DFT results

Compound, Space group, Case, Functional, Remark, Result
reaction Si2H6* → 2 SiH3* on Ru/Si-terminated CsCl-type RuSi(110) precovered with 7.2 Cl per nm², -, A = 0.97 nm², RPBE//rev-vdW-DF2, "the surface itself rearranges; the layer rearranges into a higher form than its reference, and a lower one may exist", "activation barrier from the adsorbed reactant 0.90 eV; reverse activation barrier from the separately adsorbed products 0.85 eV; energy of the transition state less that on the clean surface, both relative to the gas 1.39 eV"
hexagonal lanthanum oxide, "P3̄m1, trigonal", "pair made of a Zr substitutional on La and an O monovacancy, charge +2, spin 1/2, on the O site with 4 La at a mean 2.39 Å, about C3v symmetry, nucleus: La with 7 O at 2.35 to 2.79 Å, 3.72 Å from the atom with the most spin", HSE06, -, net spin on the atom (in its Voronoi cell) 0.030 electrons; net s spin on the atom (in its PAW sphere) 0.001 electrons; net p spin on the atom (in its PAW sphere) 0.001 electrons; net d spin on the atom (in its PAW sphere) 0.006 electrons; net f spin on the atom (in its PAW sphere) 0.004 electrons